First-principles data

compound, symmetry, case, functional, remark, result, measured
ordered Mg0.5Hg0.5Te, "R3m, #160", -, HSE06, -, computed least direct gap 1.03 eV; computed band gap with spin-orbit coupling 0.73 eV, -
In2MoO6, P42/mnm, (110) surface, r2SCAN, -, surface energy 0.82 J/m2, -
In3SbTe2, "Immm, #71", (103) surface, RPBE, -, work function 4.24 eV, -
Ag8Al7HfTe16, "I-4, #82", -, PBEsol, -, energy of formation -0.27 eV/atom, -
LiGe2Te3, "Pnma, #62", (101) surface, r2SCAN+rVV10, -, work function 4.99 eV, -
LaY35Mo6O72, "P1, #1", -, HSE06, -, computed band gap with spin-orbit coupling 3.57 eV, -
La5AgTe4, C2/m, (31-2) surface, r2SCAN, -, surface energy 0.51 J/m2, -
Sc4S3, "Cmmm, #65", (201) surface, r2SCAN, "on (201), next to Sc", barrier to splitting adsorbed NH3 in r2SCAN 0.81 eV; energy of NH3's fragments side by side in r2SCAN -2.20 eV; transition-state energy for splitting NH3 in r2SCAN -0.089 eV, -
tetragonal rutile SnO2, -, -, r2SCAN, -, bulk modulus 207 GPa, "bulk modulus 218 GPa (rutile, K' fixed at 7)"
ScHBr2, "P6_3/mmc, #194", (0001) surface, "HSE06, as a correction to r2SCAN+rVV10", -, ionisation energy by HSE06 6.62 eV; electron affinity by HSE06 3.10 eV, -
PbCN2, "Pnma, #62", -, "r2SCAN+rVV10, without spin-orbit coupling, over all directions", -, mean electron mass 0.51 m_e, -
SrAl2Sb2O7, "R32, #155", (10-11) surface, r2SCAN, -, surface energy 0.93 J/m2, -